- Ru(0001)-p(2×2)-O (θ = 1/4, hcp sites), surface Ru atom (bonded to 9 Ru, and to S of the adsorbate; 1.2 Å below the adsorbate-free surface's top heavy atom) beside intact adsorbed EtSH, adsorbed at an areal density of 0.99/nm²: r2SCAN+rVV10 lower end of the Ru–Ru bond-length range 2.60 Å, max. Ru-Ru bond distance 2.72 Å, d(Ru–S_ads) 2.39 Å